Calculated properties

## Au-In-Sn compound Au$_{2}$InSn$_{7}$ in P1
HISS results
remark: doubtful
mixing energy relative to AuSn$_{4}$ and AuIn$_{4}$ in the Ccce structure: -7.916 meV/atom

## Au-In-Sn compound Au$_{2}$In$_{7}$Sn in P1
r²SCAN+SOC results
remark: doubtful: it includes the strain energy of another functional's geometry
mixing energy relative to AuSn$_{4}$ and AuIn$_{4}$ in the Ccce structure: -8.449 meV/atom